DFT results

| compound | symmetry | case | functional | remark | result |
|---|---|---|---|---|---|
| triclinic CNb6 | #2 | - | DFT (r2SCAN) | - | mass per unit volume 8.24 g/cc; energy above the convex hull of competing phases 33 meV per atom; E_coh 6.82 eV/atom; density of states at the Fermi level 0.91 per eV per atom |
| cubic Li2O(111) surface | #225 | - | DFT (r2SCAN) | - | VBM depth below vacuum 4.1 eV |
| rhombohedral MnS3V2 | #167 | - | DFT (r2SCAN) | - | modulus of rigidity (G) 57 GPa; Young's modulus of elasticity 141 GPa |
| Sc3ZrRu2CuCd | C2/m | - | r²SCAN+rVV10 | - | magnetization M 0.0 μB/atom |
| monoclinic CrO7P2 | #14 | - | r²SCAN+U | - | bulk elastic modulus 84 GPa |
| CuBSeS | Cc | - | AFQMC on cohesion (with the RPA's size correction) | - | E_coh (AFQMC) 4.19 eV/atom; correlation share of E_coh 45 % |
| cubic MnN2O6 | #205 | - | r²SCAN+U | - | maximum altermagnetic spin splitting 0.02 eV; average AM spin splitting 0.006 eV; E(lowest non-altermagnetic order) − E(lowest altermagnetic order) 0.0 meV per magnetic atom |
| hexagonal Hf6Mn11Nb2 | #187 | - | DFT (r2SCAN) | - | volume per atom 16 A^3/atom |
| trigonal ordered In0.5Ga1.5O3 | #164 | - | DFT (r2SCAN) | - | magnetization M 0.0 μB/atom |
| tetragonal AlH24Mg7Mn4 | #111 | double counting: fixed, bands: r2scan, kelvin: 600 | r²SCAN+DMFT at 600 K with a fixed double counting | - | magnetic-ion contribution to the states at the poorer edge of the DMFT gap (0 if there is no gap or a wide band sets it) 0.00 % |
| Ca2NiCoN2 | P42/mnm | - | DFT (PBEsol) | the magnetic order is undecided | site magnetic moment (max.) 0.33 Bohr magnetons; magnetization 0.04 T; absolute value of the spin polarization at EF 18 %; energy change from FM to the most stable non-FM ordering 1 meV per magnetic atom |
| hexagonal AlNO4(11-20) surface | #176 | - | DFT (r2SCAN) | may be polar | γ_surf 0.4 J/m2 |
| hexagonal AgInS2 | #186 | - | DFT (r2SCAN) | - | heat of formation -0.5 eV/atom |
| tetragonal K3MoO5 | #87 | - | GW (G0W0 from r²SCAN) | - | computed electronic band gap 5.2 eV |
| ScMg2Si2 | P-3m1 | - | DFT (r2SCAN) | - | magnetization M 0.0 μB/atom |
| monoclinic Ga2IrO6 | #5 | - | DFT (r2SCAN) | - | heat of formation -1.4 eV/atom |
| MoSi3 | P42/mnm | - | DFT (r2SCAN) | - | heat of formation 0.1 eV/atom |
| tetragonal C5Ca2Co5Y3 | #131 | - | DFT (r2SCAN) | - | computed electronic band gap 0.0 eV |
| monoclinic Co4Fe3(010) surface | #12 | - | DFT (r2SCAN) | - | E_vac − EF 4.8 eV |
| monoclinic CoF7Sn | #14 | - | HSE06+D3 | - | magnetization M 0.0 μB/atom |
| Sn2(PO4)F | P4/nmm | - | r²SCAN+rVV10 | - | computed electronic band gap 0.7 eV |
| triclinic S7TiV2 | #2 | - | r²SCAN+rVV10 | - | volume per atom 18 A^3/atom |
| tetragonal BaSe4SnZn | #99 | - | DFT (r2SCAN) | - | heat of formation -0.9 eV/atom |
| monoclinic AlCoO3 | #12 | - | r²SCAN+U | - | magnetization M 0.0 μB/atom |
| tetragonal Al3BSr | #123 | - | DFT (r2SCAN) | - | heat of formation -0.1 eV/atom |
| VO2F | P21/m | no spin | r²SCAN+U | - | volume per atom 13 A^3/atom |
| ZnAl2S4 | Fd-3m | (311) surface | DFT (r2SCAN) | - | γ_surf 0.7 J/m2 |
| triclinic Ag3HfO5Rh | #2 | - | r²SCAN+rVV10 | - | mass per unit volume 8.78 g/cc; energy above the convex hull of competing phases 60 meV per atom; E_coh 5.08 eV/atom; density of states at the Fermi level 0.27 per eV per atom |
| triclinic Cu2Ga2O5 | #2 | - | DFT (r2SCAN) | - | volume per atom 11 A^3/atom |
| orthorhombic AlN4Y3 | #26 | - | DFT (r2SCAN) | - | volume per atom 14 A^3/atom |
| triclinic Al2CuO6Sb | #1 | - | r²SCAN+rVV10 | - | mass per unit volume 5.51 g/cc; energy above the convex hull of competing phases 90 meV per atom; E_coh 5.42 eV/atom |
| hexagonal In2N2W | #194 | - | DFT (r2SCAN) | - | heat of formation -0.3 eV/atom |